Computed values

Fe₃MnAs₄ (space group No. 6)
functional: r²SCAN+SOC
orbital moment μL of Mn for spins parallel to [1 0 −0.16]: 0.025 μB
m_orb(Mn) for M ∥ b: 0.023 μB

NiPt5Cu6 (space group Immm)
functional: r²SCAN+SOC
m_orb(Ni) for M ∥ c: 0.038 μB
Ni orbital moment for magnetization along the a axis: 0.042 μB

TlGeVBr₆ (space group No. 149)
functional: r²SCAN+SOC
m_orb(V) for M ∥ c: 0.002 μB
m_orb(Br) for M ∥ c: 0.002 μB
V orbital moment for magnetization along [1 −1 0]: -0.043 μB
Br orbital moment for magnetization along [1 −1 0]: 0.003 μB

GaGdO₃ (space group No. 167)
functional: r²SCAN+SOC
m_orb(Gd) for M ∥ c: 0.014 μB
Gd orbital moment for magnetization along the a axis: 0.014 μB

Mn₄SbSe₈ (space group No. 166)
functional: r²SCAN+SOC
m_orb(Sb) for M ∥ c: -0.014 μB
Sb orbital moment for magnetization along the a axis: -0.013 μB

CaFe2Al2B (space group P4/mmm)
functional: r²SCAN+SOC
m_orb(Fe) for M ∥ c: 0.031 μB
Fe orbital moment for magnetization along [1 −1 0]: 0.046 μB

1T-MnSe2 (space group P-3m1)
functional: r²SCAN+SOC
m_orb(Mn) for M ∥ c: 0.029 μB
m_orb(Se) for M ∥ c: 0.017 μB
Mn orbital moment for magnetization along the a axis: 0.026 μB
Se orbital moment for magnetization along the a axis: 0.015 μB

Mn₂La₂C₃ (space group No. 12)
functional: r²SCAN+SOC
orbital moment μL of Mn for spins parallel to [0.32 0 1]: 0.005 μB

pyrochroite MnO₂H₂ (space group No. 164)
functional: r²SCAN+SOC
orbital moment μL of Mn for spins parallel to [0.50 1 0.11]: 0.002 μB
orbital moment μL of Mn for spins parallel to [−0.14 −0.28 1]: 0.002 μB

Zn₂Au₂Mn (space group No. 12)
functional: r²SCAN+SOC
m_orb(Mn) for M ∥ b: 0.009 μB
orbital moment μL of Mn for spins parallel to [1 0 0.45]: 0.002 μB
orbital moment μL of Au for spins parallel to [1 0 0.45]: 0.023 μB

CrMg₂O₄ (space group No. 15)
functional: r²SCAN+SOC
orbital moment μL of Cr for spins parallel to [1 0 0.30]: -0.033 μB

VFe2Ni (space group P4/mmm)
functional: r²SCAN+SOC
m_orb(Fe) for M ∥ c: 0.049 μB
Fe orbital moment for magnetization along the a axis: 0.045 μB

IrFeBaP₂ (space group No. 119)
functional: r²SCAN+SOC
m_orb(Fe) for M ∥ c: -0.029 μB
m_orb(Ir) for M ∥ c: 0.007 μB
Fe orbital moment for magnetization along [110]: 0.082 μB
Ir orbital moment for magnetization along [110]: 0.014 μB

AuPtPd₂ (space group No. 166)
functional: r²SCAN+SOC
m_orb(Pd) for M ∥ c: 0.032 μB
m_orb(Pt) for M ∥ c: 0.077 μB
Pd orbital moment for magnetization along the a axis: 0.006 μB
Pt orbital moment for magnetization along the a axis: 0.138 μB

CrMn₄S₈ (space group No. 166)
functional: r²SCAN+SOC
m_orb(Cr) for M ∥ c: -0.019 μB
Cr orbital moment for magnetization along the a axis: -0.017 μB

PtRh₂Ni (space group No. 119)
functional: r²SCAN+SOC
m_orb(Pt) for M ∥ c: 0.038 μB
Ni orbital moment for magnetization along [110]: 0.040 μB
Pt orbital moment for magnetization along [110]: 0.040 μB

NiCoB (space group No. 69)
functional: r²SCAN+SOC
m_orb(Co) for M ∥ b: 0.058 μB
m_orb(Co) for M ∥ c: 0.035 μB

V₂CoS₄ (space group No. 12)
functional: r²SCAN+SOC
orbital moment μL of Co for spins parallel to [0.98 0 1]: 0.086 μB
orbital moment μL of V for spins parallel to [0.98 0 1]: -0.024 μB

Cu₅Pt₄Co (space group No. 2)
functional: r²SCAN+SOC
orbital moment μL of Co for spins parallel to [1 −0.43 −0.63]: 0.035 μB
orbital moment μL of Co for spins parallel to [1 0.14 0.60]: 0.035 μB

InPt₆Mo (space group No. 123)
functional: r²SCAN+SOC
m_orb(Mo) for M ∥ c: 0.024 μB
Mo orbital moment for magnetization along the a axis: 0.027 μB

Pt₃Pd₃Ni₂ (space group No. 71)
functional: r²SCAN+SOC
Ni orbital moment for magnetization along the a axis: 0.035 μB
m_orb(Ni) for M ∥ b: 0.036 μB

Pt₈Ru₂Ni (space group No. 12)
functional: r²SCAN+SOC
Ni orbital moment for magnetization along [104]: 0.026 μB
Ru orbital moment for magnetization along [104]: 0.036 μB
m_orb(Ni) for M ∥ b: 0.013 μB
m_orb(Ru) for M ∥ b: 0.036 μB

Fe6IrSi (space group P4/mmm)
functional: r²SCAN+SOC
m_orb(Ir) for M ∥ c: 0.091 μB
m_orb(Si) for M ∥ c: -0.002 μB
Ir orbital moment for magnetization along [110]: 0.098 μB
Si orbital moment for magnetization along [110]: -0.004 μB

Fe₂TiP₂ (space group No. 164)
functional: r²SCAN+SOC
orbital moment μL of Ti for spins parallel to [0.50 1 0.80]: 0.014 μB
orbital moment μL of Fe for spins parallel to [0.50 1 0.80]: 0.056 μB
orbital moment μL of Ti for spins parallel to [0.50 1 −0.39]: -0.007 μB
orbital moment μL of Fe for spins parallel to [0.50 1 −0.39]: 0.050 μB